According to HSE, the Sn-P pair (Sn(Ge)–P(Ge)) in diamond-cubic germanium (Fd-3m) (at the measured lattice, charge +1, C3v symmetry, local vibrational mode: the highest of 2, 2-fold degenerate) has a harmonic wavenumber (64-site cell, one k-point) of 352 cm-1.
According to ωB97X-D3(BJ), the pre-reactive complex for the protonolysis reaction BCl(OH)2 + H2O → B(OH)3 + HCl in the gas phase (multiplicity: singlet) has an entropy at 298 K and 1 bar relative to the separated reactants of -111.3 J/(mol K) and a total Hirshfeld charge on the first reactant's atoms of -0.09 e.
At the HSE level, interstitial H near the interface of Al2O3 on Ge(001) (5.8 Å into the amorphous Al2O3 from interface 2, the lower (001) face of Ge against Al2O3, bonded to 1 O at charge +1, bonded to 2 Al at charge -1) (remark: one site in one model; one charge is only metastable; includes a wider rearrangement of the stack; its depth differs with its charge; this method missed its lab check; includes rebonding) shows a mass-weighted displacement ΔQ between the charge states (+1/-1) of 16.1 amu^½ Å.
At the r²SCAN level, C substituting for O together with added H near the amorphous SiO2/amorphous InGaZnO4 interface (structural model 2) (6.6 Å into the a-InGaZnO4 from interface 1) (remark: one site in one model; the passivant doesn't stay bonded at the defect; its depth differs with its charge; this method missed its lab check) shows a O-H bond length (charge state +7) of 1.002 Å, a harmonic O-H stretch wavenumber (charge state +7) of 2993 cm-1, an anharmonic O-H stretch wavenumber (charge state +7) of 2557 cm-1, a harmonic O-D stretch wavenumber (charge state +7) of 2179 cm-1 and an anharmonic O-D stretch wavenumber (charge state +7) of 1957 cm-1.
According to DD-PBE0 on HSE06 geometries, the Li-Al pair (Li(i)–Al(Hf)) in baddeleyite-type hafnium oxide (charge +1, spin 1/2, about C1 symmetry, nucleus: O with 1 Al at 1.90 Å, 1 Li at 2.08 Å and 2 Hf at 2.08 to 2.17 Å, 2.63 Å from the atom with the most spin) has an isotropic ¹⁷O hyperfine coupling a of -2.35 MHz, an axial ¹⁷O hyperfine coupling b (A∥ = a + 2b) of -2.66 MHz, a quadrupole coupling eQVzz/h of ¹⁷O of 1.49 MHz and a net spin on the atom (in its Voronoi cell) of 0.014 electrons.
At the rev-vdW-DF2 level, outward hopping of atomic B at the Ru(10-11) facet (B coverage 1.5 nm⁻², lowest-energy subsurface site (depth ≤ 2.15 Å) → lowest-energy adsorption site) (remark: not checked against measurements; a host atom moved far off its site) shows an overall barrier (without zero-point energy) of 0.43 eV, a zero-point correction to the barrier of -0.02 eV and a rate prefactor (300 °C) of 7.5e+12 s⁻¹.
At the r²SCAN level, Au(i) migration in orthorhombic titanium disilicide (TiSi2) (Cmcm) (cell edges ordered a < c < b) shows a magnetic moment of Au (at the transition state) of 0 μB, a relaxation volume (at the transition state) of 29.9 Å³, a shortest Au-Si distance (at the transition state) of 2.25 Å and a shortest Au-Ti distance (at the transition state) of 2.63 Å.
According to harmonic transition-state theory on rev-vdW-DF2, the reaction ScCp3* → Sc(cyclo[CCHCHCHCH])Cp2* + H* on Al/Sc-terminated Al3Sc(111) precovered with 2.5 (Cp) per nm² (2.03 nm² cell) (remark: this method missed its lab check on clean surfaces' barriers; the surface itself rearranges; any barrier to entering the layer is left out; only an estimate, as no saddle converged; may be too fast, as any rise to the separated fragments isn't counted) has a log10 of the reaction probability per collision from the gas (300 °C, if the layer doesn't block it) of -3.4.